Compound	Symmetry	Method	Remark	Computed E$_g$ [eV]
Ag2Au4Sn3	C2/m	r2SCAN meta-GGA	-	0.00
RhSi$_3$P$_3$	P2$_1$	r2SCAN meta-GGA	-	1.42
NbCu$_2$KS$_4$	Ama2	HSE06 hybrid DFT	-	2.73
Ga$_3$Zn$_9$La	C2/m	r2SCAN meta-GGA	-	0.00
UHf₂S₆	C2/m	HSE06 hybrid DFT	-	1.67
Tb$_2$K$_3$SbTe$_6$	C2/m	HSE06 hybrid DFT	4f levels left out	2.43
RuTiBiO$_6$	P312	HSE06 hybrid DFT	-	1.43
Ti$_8$BaS$_{16}$	P$\bar{3}$m1	HSE06 hybrid DFT	-	0.00
Cu$_2$TlO$_4$	C2/c	HSE06 hybrid DFT	-	1.59
Bi$_2$Pt$_5$	C2/c	r2SCAN meta-GGA	-	0.00
ReAg$_3$Cl$_7$	Cm	HSE06 hybrid DFT	-	2.64
Ce2Np2N7	Fd-3m	r2SCAN meta-GGA	-	0.57